Compound & Space group & Case & Functional & Remark & Isotropic ⁷³Ge hyperfine coupling a [MHz] & Axial ⁷³Ge hyperfine coupling b (A∥ = a + 2b) [MHz] \\
\hline
diamond-cubic Ge & Fd-3m & interstitial vanadium (V, which isn't a vacancy), at the measured lattice, charge +2, spin 3/2, about Td symmetry, nucleus: Ge with 4 Ge at 2.44 to 2.45 Å, 6.19 Å from the atom with the most spin, mean of 12 alike & DFT-HSE06 & the isotropic part lacks core polarization & -0.60 & -0.03 \\
cubic yttrium sesquioxide & No. 206 & Ge–F defect pair (Ge_Y–F_O), charge -1, spin 1/2, on the Y site with 6 O at a mean 2.28 Å, about C1 symmetry, nucleus: Ge with 2 O at 1.89 to 1.92 Å, part of the defect and with the most spin & PBEsol on HSE06 geometries & the isotropic part lacks core polarization & -58.3 & -26.1 \\
wurtzite aluminium nitride & No. 186 & Mg–Ge defect pair (Mg_Al–Ge_Al), charge -1, spin 1/2, about C1 symmetry, nucleus: Ge with 4 N at 1.90 to 2.00 Å, part of the defect and with the most spin & PBEsol on HSE06 geometries & this charge is never the stable one; the isotropic part lacks core polarization & -473 & -6.14 \\
zinc-blende SiGe & - & Ga–Ga defect pair (Ga_Si–Ga_Si), an ordered alloy, charge -1, spin 1/2, about C2v symmetry, nucleus: Ge with 2 Si at 2.37 Å and 2 Ga at 2.44 Å, with the most spin & r2SCAN on HSE06 geometries & the cell is far too small for this state; the isotropic part lacks core polarization & 1.31 & -5.77 \\
rutile GeO2 & P42/mnm & Tc on Ge's site, charge +1, spin 1, about C2h symmetry, nucleus: Ge with 6 O at 1.85 to 1.91 Å, 2.93 Å from the atom with the most spin, mean of 2 alike & r2SCAN on HSE06 geometries & the ground state is unsure; the isotropic part lacks core polarization & -18.8 & -0.50 \\
monoclinic zirconium(IV) oxide & No. 14 & Hf–Ge defect pair (Hf_Zr–Ge_Zr), charge -1, spin 1/2, about C1 symmetry, nucleus: Ge with 3 O at 1.84 to 1.87 Å, part of the defect and with the most spin & r2SCAN on HSE06 geometries & this charge is never the stable one; the isotropic part lacks core polarization & -1032 & -15.2 \\
hexagonal lanthanum sesquioxide & No. 164 & substitutional Ge on the La site (Ge_La), charge 0, spin 1/2, about C3v symmetry, nucleus: Ge with 4 O at 1.89 to 1.93 Å, part of the defect and with the most spin & r2SCAN on HSE06 geometries & this charge is never the stable one; the isotropic part lacks core polarization & -688 & -12.2 \\